DD-RSH-CAM predicts that Mo on Mg's site in MgZnSe2 [P-4m2] (an ordered alloy) has a highest stable defect charge state of 2 e and a lowest value of q among the stable charge states of -1 e.